r2SCAN+rVV10 gives TmAu (111) (Pm-3m) on GeS (100) (Pnma) (remark: this method failed a lab check: work of separation) a work of interfacial separation of 1.98 J/m^2.
r2SCAN+rVV10 predicts that In (110) (I4/mmm) on ZnS (110) (F-43m), fit 2 (remark: this method failed a lab check: work of separation) has a work of interfacial separation of 0.494 J/m^2.
r2SCAN+rVV10 gives LiO (11-20) (P6_3/mmc) on LiTaO3 (11-20) (R3c) a work of interfacial separation of 1.77 J/m^2, a shortest interfacial contact distance of 1.74 Å and an interface dipole barrier of -1.58 eV.
r2SCAN+rVV10 predicts that CsPbF3 (100) (Pm-3m) on BaSnO3 (100) (Pm-3m), fit 2 has a work of interfacial separation of 1.24 J/m^2, a shortest interfacial contact distance of 2.06 Å and an interface dipole barrier of -2.76 eV.
r2SCAN+rVV10 gives SrMg2Sb2 (0001) (P-3m1) on Bi2Se3 (0001) (R-3m) a work of interfacial separation of 0.419 J/m^2, a shortest interfacial contact distance of 2.84 Å and an interface dipole barrier of -0.503 eV.
r2SCAN+rVV10 predicts that PtCoO2 (0001) (R-3m) on Si2N2O (010) (Cmc2_1), fit 3 (remark: this method failed a lab check: work of separation) has a work of interfacial separation of 3.63 J/m^2.
r2SCAN+rVV10 predicts that ZrO2 (110) (Fm-3m) on ZnTe (110) (F-43m) has a work of interfacial separation of 0.758 J/m^2, a shortest interfacial contact distance of 1.86 Å and an interface dipole barrier of -1.72 eV.
r2SCAN+rVV10 gives Au (111) (Fm-3m) on Tl2PtCl6 (111) (Fm-3m) (remark: this method failed a lab check: work of separation) a work of interfacial separation of 0.612 J/m^2.
r2SCAN+rVV10 predicts that Pt (111) (Fm-3m) on In2Ge2O7 (110) (C2/m), fit 2 (remark: this method failed a lab check: work of separation) has a work of interfacial separation of 1.45 J/m^2.
r2SCAN+rVV10 predicts that LaCu2 (10-10) (P6/mmm) on InP (110) (F-43m) (remark: this method failed a lab check: work of separation) has a work of interfacial separation of 2.08 J/m^2.
r2SCAN+rVV10 gives Ir (111) (Fm-3m) on RuAl (111) (Pm-3m) a work of interfacial separation of 4.91 J/m^2, a shortest interfacial contact distance of 2.37 Å and an interfacial contact potential of 0.927 eV.
r2SCAN+rVV10 predicts that Fm-3m ZrO2(110) on I41/a SrMoO4(101) has a work of interfacial separation of 1.18 J/m^2, a shortest interfacial contact distance of 2.24 Å and an interface dipole barrier of 0.874 eV.
r2SCAN+rVV10 predicts that NdGa2 (10-12) (P6/mmm) on CdSe (100) (F-43m) (remark: this method failed a lab check: work of separation) has a work of interfacial separation of 1.77 J/m^2.
r2SCAN+rVV10 predicts that TlInSe2 (100) (I4/mcm) on SrMoO4 (101) (I4_1/a) has a work of interfacial separation of 0.314 J/m^2, a shortest interfacial contact distance of 2.51 Å and an interface dipole barrier of 1.01 eV.
r2SCAN+rVV10 gives P212121 BaSiO3(001) on P63/mmc K3P(10-11) a work of interfacial separation of 0.442 J/m^2, a shortest interfacial contact distance of 2.56 Å and an interface dipole barrier of 0.0791 eV.
r2SCAN+rVV10 gives RbHoO2 (0001) (R-3m) on InSe (0001) (P6_3/mmc) a work of interfacial separation of 0.294 J/m^2, a shortest interfacial contact distance of 3.64 Å and an interface dipole barrier of -2.64 eV.
r2SCAN+rVV10 gives Pm-3n W(100) on Fd-3m MgCu2(100) a work of interfacial separation of 4.60 J/m^2, a shortest interfacial contact distance of 2.53 Å and an interfacial contact potential of 0.0498 eV.
r2SCAN+rVV10 gives R-3m RbPrSe2(10-14) on Fd-3m Si(110) a work of interfacial separation of 0.719 J/m^2, a shortest interfacial contact distance of 2.36 Å and an interface dipole barrier of -1.53 eV.
r2SCAN+rVV10 gives Ca2ZnN2 (110) (I4/mmm) on Si (111) (Fd-3m) a work of interfacial separation of 2.53 J/m^2, a shortest interfacial contact distance of 1.76 Å and an interface dipole barrier of -1.65 eV.
r2SCAN+rVV10 gives Al (100) (Fm-3m) on WSi2 (001) (I4/mmm) a work of interfacial separation of 2.58 J/m^2, a shortest interfacial contact distance of 2.42 Å and an interfacial contact potential of -0.278 eV.
r2SCAN+rVV10 gives Li2PdO2 (001) (Immm) on La2O3 (110) (Ia-3) a work of interfacial separation of 1.14 J/m^2, a shortest interfacial contact distance of 1.80 Å and an interface dipole barrier of 0.887 eV.
r2SCAN+rVV10 predicts that Pa-3 RuSe2(100) on Fm-3m SrO(100) has a work of interfacial separation of 0.449 J/m^2, a shortest interfacial contact distance of 3.28 Å and an interface dipole barrier of 0.917 eV.
r2SCAN+rVV10 predicts that GaF3 (10-14) (R-3c) on SiO2 (01-11) (P3_221), fit 2 has a work of interfacial separation of 1.22 J/m^2, a shortest interfacial contact distance of 1.59 Å and an interface dipole barrier of 1.62 eV.
r2SCAN+rVV10 gives Mo2N (100) (I4_1/amd) on SrO (100) (Fm-3m) (remark: this method failed a lab check: work of separation) a work of interfacial separation of 0.875 J/m^2.
r2SCAN+rVV10 gives LuS (100) (Fm-3m) on CaSnO3 (001) (Pnma) (remark: this method failed a lab check: work of separation) a work of interfacial separation of 3.31 J/m^2.
r2SCAN+rVV10 predicts that TaON (111) (P2_1/c) on Si (100) (Fd-3m) has a work of interfacial separation of 1.29 J/m^2, a shortest interfacial contact distance of 1.71 Å and an interface dipole barrier of -0.113 eV.
r2SCAN+rVV10 gives AlInAs2 (001) (P-4m2) [zincblende (100)] on YCuO2 (11-20) (P6_3/mmc) a work of interfacial separation of 1.09 J/m^2, a shortest interfacial contact distance of 2.18 Å and an interface dipole barrier of 1.57 eV.
r2SCAN+rVV10 predicts that GaAs (100) (F-43m) on CaS (100) (Fm-3m) has a work of interfacial separation of 0.776 J/m^2, a shortest interfacial contact distance of 2.51 Å and an interface dipole barrier of 1.41 eV.
r2SCAN+rVV10 predicts that I4/mmm TiAl3(001) on Fm-3m Co2MnSi(211), fit 3 has a work of interfacial separation of 4.06 J/m^2 and a shortest interfacial contact distance of 2.26 Å.
r2SCAN+rVV10 gives MgCl2 (0001) (P-3m1) on Al2O3 (0001) (R-3c) a work of interfacial separation of 0.300 J/m^2, a shortest interfacial contact distance of 2.78 Å and an interface dipole barrier of -0.592 eV.
r2SCAN+rVV10 predicts that W5Si3 (100) (I4/mcm) on YSi2 (11-20) (P6/mmm) has a work of interfacial separation of 2.24 J/m^2, a shortest interfacial contact distance of 2.44 Å and an interfacial contact potential of 0.655 eV.
r2SCAN+rVV10 predicts that V5Si3 (110) (I4/mcm) on Ag2BaGeS4 (001) (I-42m), fit 2 (remark: this method failed a lab check: work of separation) has a work of interfacial separation of 2.39 J/m^2.